First-principles data

crystal	space group	method	density [g/cm³]	energy above competing phases [meV/atom]	cohesive energy [eV/atom]	states at Fermi level [per eV per atom]
CsMn2SbO	I4mm	r2SCAN+rVV10	5.43	215	3.55	0.09